With HSE06, we obtain for the (10-11) surface of hcp Ru (space group P63/mmc) (4.1 Å film) a density of states N(E) averaged over approximately E_F ± 0.2 eV of 0.866 states/eV per atom.
Calculations on the (110) facet of IrRuMnNb (space group No. 216) (8.7 Å film) with TM yield a density of states N(E) averaged over approximately E_F ± 0.2 eV of 0.729 states/eV per atom, a spin polarization ratio near the Fermi energy of 22.44 % and a maximum local spin moment of 3.793 μB.
Calculations on V2Ta3C5 (space group No. 139) with HSE06 yield a density of states N(E) averaged over approximately E_F ± 0.2 eV of 0.395 states/eV per atom.
With OFR2, we obtain for the (101) facet of Al2Pt3Nb (space group No. 123) (13.7 Å film) a density of states N(E) averaged over approximately E_F ± 0.2 eV of 0.544 states/eV per atom.
With HISS, we obtain for the (10-10) facet of Ag5Se (space group No. 189) (4.4 Å film) a density of states N(E) averaged over approximately E_F ± 0.2 eV of 0.347 states/eV per atom.
Calculations on the (010) facet of NiCoZr2 (space group No. 11) (8.0 Å film) with HSE12 yield a density of states N(E) averaged over approximately E_F ± 0.2 eV of 0.492 states/eV per atom.
Calculations on the (100) facet of Cr2Zr2HfN5 (space group No. 12) (10.4 Å film) with r²SCAN yield a density of states N(E) averaged over approximately E_F ± 0.2 eV of 0.252 states/eV per atom and a spin polarization ratio near the Fermi energy of 10.21 %.
With GGA-PBEsol, we obtain for the (10-10) facet of Sc2SbSe (space group No. 166) (10.2 Å film) a density of states N(E) averaged over approximately E_F ± 0.2 eV of 0.660 states/eV per atom.
With HISS, we obtain for the (110) facet of Sn5AuP4 (space group No. 139) (11.1 Å film) a density of states N(E) averaged over approximately E_F ± 0.2 eV of 0.321 states/eV per atom.
Calculations on the (11-20) surface of RhCo2Al4 (space group R-3m) (10.2 Å film) with GGA-PBEsol yield a density of states N(E) averaged over approximately E_F ± 0.2 eV of 0.684 states/eV per atom.
With HSE06, we obtain for the (110) facet of AuZr (space group No. 123) (10.7 Å film) a density of states N(E) averaged over approximately E_F ± 0.2 eV of 0.936 states/eV per atom.
Calculations on Sn3TiSr (space group No. 194) with HSE06 yield a density of states N(E) averaged over approximately E_F ± 0.2 eV of 0.407 states/eV per atom.